Computed values

1. MoS<sub>4</sub>V in No. 187, +3% (0001) biaxial strain: r2SCAN+rVV10 electronic density of states near the Fermi level (within about 0.2 eV) 0.131 states/eV per atom, degree of spin polarisation around E<sub>F</sub> -4.73 %, highest spin magnetic moment among all atomic sites 1.111 μB
2. hexagonal GaS, -1.5% strain applied along the [1-100] axis: PBE+D3(BJ) direction-averaged optical dielectric constant 6.503, long-wavelength index of refraction (isotropic average) 2.550 [measured: unstrained GaS (P63/mmc): refractive index 2.715 (at 633 nm); unstrained GaS (hexagonal, P63/mmc): electronic permittivity 6.7 (in the basal plane)]
3. PtSSe<sub>3</sub>V in No. 6: r2SCAN+rVV10 highest spin magnetic moment among all atomic sites 1.284 μB
4. Ag<sub>6</sub>GaSn in No. 25, +3% (001) biaxial strain: GGA-PBEsol longest Sn–neighbour distance in the first coordination sphere 3.013 Å, lattice strain perpendicular to the (001) planes -3.226 %
5. AgLaO<sub>8</sub>W<sub>2</sub> in No. 12, -1% (001) biaxial strain: PW91 calculated minimum vertical band gap 2.958 eV
6. AlO<sub>3</sub>Sc in No. 155: revPBE m<sub>e</sub>* 1.89 mₑ
7. CoMnNiPt in No. 47: SevenNet-l3i5 (machine-learned potential) atomic volume 12.7 Å³/atom
8. AlCu<sub>2</sub>Ni in No. 65, -3% (010) biaxial strain: PET-OMat-S (machine-learned potential) atomic volume 12.0 Å³/atom